crystal; symmetry; case; method; result
Ba2Sc2Sb2P; I4/mmm, no. 139; neutral phosphorus on the antimony site, relative to the pure elements, supercell of 35 atoms; r2SCAN; E_form 0.35 eV
CsPS3; Immm; -; MS2; volume per atom 32.2 Å³ per atom
CsScS2; P63/mmc; (11-20) surface, 3.8 Å film; HISS; calculated minimum direct energy gap 4.277 eV
La6CoZn2; P-62m, no. 189; gallium substitutional on zinc, sublattice concentration 1/6; HSE12s; density of states within about 0.4 eV of the Fermi energy 1.030 states/eV per atom